tetragonal ordered Sn0.5Ge0.5O2 (I-4m2), (001)-plane biaxial strain: -0.8% | rigid-ion Morse (force field) | strain energy: 1.671 meV per atom | half-trace of the in-plane stress tensor (compression negative): -2.878 GPa
hexagonal BN (P-6m2), ε_[0001] = +0.5%, uniaxial | SCAN+rVV10 | strain energy: -0.026 meV per atom | axial stress under uniaxial loading (tensile positive): 0.198 GPa
Cd2Hg2ZnS5 (R3m), +1.5% biaxial strain in the (0001) plane | Stillinger-Weber (force field) | strain energy: 4.415 meV per atom | half-trace of the in-plane stress tensor (compression negative): 1.945 GPa
rhombohedral SnCdLi2Br6 (R3), (10-10)-plane biaxial strain: -0.75% | MACE-MPA-0 (machine-learned potential) | strain energy: 0.372 meV per atom | half-trace of the in-plane stress tensor (compression negative): -0.279 GPa
InGa2P2Sb (Imm2), -2.25% uniaxial strain along [010], other dimensions held | r²SCAN | strain energy: 5.247 meV per atom | axial stress under uniaxial loading (tensile positive): -3.089 GPa
tetragonal Ag2BeGeS4 (I-4), [110]–[001] shear strain: +3.38% | r²SCAN | strain energy: 1.726 meV per atom | shearing stress (τ): 0.845 GPa
tetragonal ordered Ga0.75Al0.25P (P-4m2), (001)-plane biaxial strain: -1.5% | LAK | strain energy: 4.451 meV per atom | half-trace of the in-plane stress tensor (compression negative): -2.344 GPa
monoclinic ordered K0.5Rb0.5TlO (Cm), (010)-plane biaxial strain: -0.8% | PBEsol+D3 | strain energy: 0.494 meV per atom | half-trace of the in-plane stress tensor (compression negative): -0.439 GPa
scheelite-type WBaO4 (I41/a), (001)-plane biaxial strain: -1% | optB88-vdW | strain energy: 1.266 meV per atom | half-trace of the in-plane stress tensor (compression negative): -1.216 GPa
orthorhombic PbGe3Si (Imm2), ε_[010] = +1.5%, uniaxial | PET-MAD-S 1.6 (machine-learned potential) | strain energy: 1.421 meV per atom | axial stress under uniaxial loading (tensile positive): 1.183 GPa
Al2SiTe (I-42d), +0.75% shear strain between [001] and [100] | PET-OMat-S (machine-learned potential) | strain energy: 0.137 meV per atom | shearing stress (τ): 0.242 GPa
KBe2BO3F2 (R32), -2.25% biaxial strain in the (10-10) plane, other dimensions held | GGA-PBEsol | strain energy: 5.634 meV per atom | half-trace of the in-plane stress tensor (compression negative): -3.508 GPa